Simulation summary

Task: estimate the r2SCAN+rVV10 on rescaled r2SCAN geometries result for the bound B–vacancy pair, with the vacancy on the Ti site, in titanium disilicide [Cmcm] (remark: not checked against measurements).
Answer: log10 of the vacancies per host atom needed to trap half of the B (100 °C) -13.2, log10 of the vacancies per host atom needed to trap half of the B (400 °C) -7.9 and log10 of the vacancies per host atom needed to trap half of the B (800 °C) -5.6